DFT results

[r²SCAN+rVV10] Zn₃Bi₄Sb₂ (space group #2): B0 = 39 GPa
[r²SCAN+rVV10] HgZn3S4 (space group Pmn21), (100) surface: specific surface energy = 0.55 J/m²